DFT results

* ordered In0.8Ga0.2As (010) surface (Imm2), 10.8 Å film: PET-MAD-S 1.6+D3(BJ) (machine-learned potential) surface energy γ 0.71 J m-2
* Zr3Ta2C5 (100) surface (R-3m), 5.6 Å film: DFT (r2SCAN) (remark: doubtful: it includes the strain energy of another functional's geometry) surface energy γ 4.22 J m-2
* Al2GaPAs2 (Imm2), (100) surface, 4.0 Å film: PET-OMat-S (machine-learned potential) surface energy γ 0.56 J m-2
* orthorhombic Ta3N5 (001) surface, 10.2 Å film: MACE-MPA-0 (machine-learned potential) surface energy γ 1.72 J m-2
* CdO (110) surface (F-43m), 7.2 Å film: DFT-LDA (remark: doubtful: it includes the strain energy of another functional's geometry) surface energy γ 1.09 J m-2 [measured: CdO (Fm-3m): mean surface energy 0.5 J/m² (rough surface enthalpy from heat of dissolution of powder, heat of solution calorimetry)]
* CuPt-ordered Ga2AsSb (R3m), (11-20) surface, 8.5 Å film: DFT (PBE) surface energy γ 0.44 J m-2
* akimotoite (MgSiO3) (R-3), (0001) surface, 9.1 Å film: revTPSS (remark: doubtful: it includes the strain energy of another functional's geometry) surface energy γ 1.15 J m-2
* Hf2Mo2CN (100) surface (Cmmm), 7.0 Å film: DFT (PBE) (remark: doubtful: it includes the strain energy of another functional's geometry) surface energy γ 2.16 J m-2